First-principles data

formula; space group; case; functional; remark; result
TiAl intermetallic; P4/mmm; suspended 0.6 nm diameter [110]-oriented nanowire, indices of the four-atom cell, 5 atoms per repeat, as Al3Ti2, 300 K, current along the wire; RPBE on rescaled r2SCAN geometries; not checked against measurements; "conductance in the ballistic limit 2.99 G₀; ballistic conductance per unit cross-sectional area 0.794 ×10¹⁵ S/m²; ballistic conductance per unit area relative to bulk 0.942; relative conductivity σ/σ_bulk (constant-τ approximation, same τ for both) 0.852; percentage of ballistic conductance carried by majority-spin electrons 28 %"
Ge; Fd3̄m; Ge-site Ni impurity at the 30-degree Shockley partial dislocation, Burgers vector 1/6⟨112⟩, line along ⟨110⟩, glide plane (111), core structure: glide set, with its core atoms paired along the line, one defect per 16.1 Å of line; HSE06 on r2SCAN geometries; "the same calculation in r2SCAN missed its lab check in Si; an electronic state is unsure"; "defect–dislocation interaction energy at E_F = E_g/2 above the VBM, attraction counted as positive, charge -2 at the core and -1 in bulk 0.92 eV; segregation energy to the dislocation for charge state 0, sign chosen so that positive means attraction 0.92 eV; segregation energy to the dislocation for charge state -1, sign chosen so that positive means attraction 0.90 eV; segregation energy to the dislocation for charge state -2, sign chosen so that positive means attraction 0.94 eV"
amorphous InGaZnO4 (cooled at 3 K/ps); -; "O atom (bonded to 1 In and 2 Ga; 3.19 Å from the defect) at an O vacancy holding one H (charge -1; as H on metal; the missing O was bonded to 1 Ga and 2 Zn; nearest metals Ga at 1.8 Å, Zn at 2.0 Å, Zn at 2.7 Å, Ga at 3.0 Å and Ga at 3.3 Å)"; LAK on r2SCAN geometries; "such values missed their lab check; a learned potential made the glass; metals trap two of the electrons, and in HSE06 such forms are almost never as stable as charge +1; includes a lasting rearrangement of the glass"; ¹⁷O NMR quadrupolar coupling parameter C_Q 5.26 MHz
Al(N(CH₃)₂)F(ads) on RhAl(110) (Al/Rh-terminated); -; -; RPBE//rev-vdW-DF2; the same calculation in rev-vdW-DF2 missed its lab check; formation energy w.r.t. Al(s) + CH₄(g) + NH₃(g) + HF(g) + H₂(g) -0.54 eV
F_Si defect in the topmost plane of the Si-terminated (111) surface of CoSi₂; -; -; BEEF-vdW on rescaled rev-vdW-DF2 geometries; "the same calculation in rev-vdW-DF2 missed its lab check on pure metals; the thin clean slab is slightly more stable with its upper planes slid"; "E_f(F_Si) vs. HF(g) − 0.5 H₂(g) and solid Si 1.14 eV; segregation energy relative to the equivalent site 6.1 Å below the surface (negative if this site is favored) -1.63 eV"
clean Si(001) 2×1; -; reaction BH3(g) → BH2* + H* (dissociative adsorption) at the two atoms of one dimer (bare Si and bare Si), 2.36 nm² surface cell; r2SCAN+rVV10; this method missed its lab check on barriers; "activation barrier from the adsorbed state 0.08 eV; ΔE_TS with reactants at infinite separation as reference -2.11 eV; activation energy of the reverse reaction 0.03 eV"
indium arsenide (InAs); F4̄3m; tensile loading in the [100] direction, uniaxial stress state; r²SCAN; -; "d_min(In–As) at peak stress (neighbor pairs of the unstrained lattice) 2.84 Å; maximum In–As bond length at peak stress (bonds as defined in the unstrained crystal) 2.84 Å"
SiO₂ (amorphous, surface OH: 4.1 nm⁻²); -; "band of the symmetric N-C stretch of CH3 bonded to N (mixed with the rock of CH3 bonded to N; one mode per cell) at the reacting site after the step O-H* + SiMe3(NMe2) → O-SiMe2(NMe2)* + CH4, cell area 1.5 nm²"; rev-vdW-DF2; "such values missed their lab check in r2SCAN+rVV10; one small patch, and a learned potential made the glass; the product may have lower forms"; harmonic normal-mode frequency 912 1/cm
β-Si₃N₄ (0001) facet functionalized with NH₂ at 6.0/nm² and NH at 6.0/nm²; -; intact adsorbed MgCp2, surface coverage 0.67 nm⁻²; r2SCAN on r2SCAN+rVV10 geometries; partly dissociated, with a bond stretched by over 18%; adsorbate-induced VL shift vs. the surface before adsorption 0.95 eV
Pt2Si; I4/mmm; jump of one host Si atom into a neighboring Si vacancy, 4.08 Å jump with fractional vector -0.5, 0.5, -0.5; RPBE; "not checked against measurements; the jump passes through an intermediate minimum"; activation barrier for the jump 3.41 eV
gas-phase reaction HCl + SiH(NH2)3 → H2 + SiCl(NH2)3; -; "second reactant: a molecular model of a hydride on nitride; surface modeled: silicon nitride"; transition-state theory with Eckart tunneling on PBE0-D3(BJ)//ωB97X-D3(BJ); not checked against measurements; "log10 of the high-pressure-limit rate constant (cm³ molecule⁻¹ s⁻¹) at 100 °C -24.5; log10 of the high-pressure-limit rate constant (cm³ molecule⁻¹ s⁻¹) at 200 °C -22.2; log10 of the high-pressure-limit rate constant (cm³ molecule⁻¹ s⁻¹) at 300 °C -20.7; log10 of the high-pressure-limit rate constant (cm³ molecule⁻¹ s⁻¹) at 400 °C -19.5"
amorphous oxide with a metal composition of In:Ga:Zn = 1:2:1; -; "O atom (bonded to 2 In and 1 Ga; to 1 In, 1 Ga and 1 Zn without the defect; 2.55 Å from the defect) at interstitial H (charge -1; as H on metal; nearest metals Zn at 1.6 Å, Ga at 1.8 Å, In at 3.1 Å, Ga at 3.2 Å and Ga at 3.2 Å)"; LAK on r2SCAN geometries; "such values missed their lab check; a learned potential made the glass; usually not the lowest form at this charge"; ¹⁷O NMR quadrupolar coupling parameter C_Q 5.37 MHz
CH₂C(O)CHC(CH)O/Ru(0001) adsorption system; -; -; r2SCAN+rVV10//rev-vdW-DF2; the same calculation in rev-vdW-DF2 missed its lab check; formation energy w.r.t. CH₄(g) + H₂O(g) + H₂(g) 5.15 eV
amorphous In-Ga-Zn oxide (In:Ga:Zn = 10:1:1); -; "O vacancy (charge +1; the missing O was bonded to 3 In and 1 Ga; nearest metals Ga at 1.9 Å, In at 2.3 Å, In at 2.5 Å, In at 2.8 Å and In at 3.5 Å)"; r²SCAN; "not checked against measurements; a learned potential made the glass; this form is never the stable one in HSE06"; "RMS field spread σ_B of the whole In, Ga and H EPR hyperfine pattern about its center of gravity 59.3 mT; root-mean-square width of the entire electron spin resonance spectrum arising from indium, gallium and hydrogen hyperfine interactions (neglecting the nucleus that broadens it most) 28.1 mT; spin delocalization (participation ratio, fraction of the ~180-atom cell) 0.053"
W(001)/Hf₀.₅Zr₀.₅O₂ (orthorhombic)/W(001) + 6.0 O/nm²; -; "Zr atom (bonded to 7 O at 2.08 to 2.60 Å; 3.4 Å from the defect's centre; 2.9 Å into the orthorhombic Hf0.5Zr0.5O2 from the electrode's outer plane that the polarization points towards) at H on O's site (1.1 Å outside the electrode's outer plane that the polarization points towards) in a stack"; r2SCAN ΔSCF; "atoms' shifts narrowly missed their lab check; one small model of the interface; the stack has a lower, rebuilt form; includes a wider rearrangement of the stack; a final state screened by an electron from the metal, up to 1 eV under the poorly screened one; the oxide's binding energies are probably too high"; Zr 3d core-level shift relative to the free ZrF₄ molecule (solid BE from E_F, molecular BE from E_vac) -9.64 eV
molybdenum silicide (MoSi₂); -; [11̄1] step on the (110) surface, C11b structure, unreconstructed, one layer high, from the vicinal (2 1 -1) surface with terraces 5.9 Å wide, second lowest-energy edge termination in PBEsol at midway chemical potentials, whose least coordinated atom is Si with 5 neighbours, with 1 more Si atom per period than the crystal and its terraces would have; RPBE on rescaled PBEsol geometries; such dipoles came out smaller than the few measured ones; electric dipole moment of one repeat length of step (positive for work function change ΔΦ < 0) -0.671 D